Crystal  Symmetry  Theory  Effective density of valence states at 300 K [per cm³]  Distance to the next valence band of its spin [eV]  Distance to the valence top of the other spin [eV]
CsCdFe2Cl8  P-1  r²SCAN+U+rVV10  4.6e+20  0.00  1.06
LaMnTeO6  C2/c  r²SCAN+U  1e+20  0.00  1.69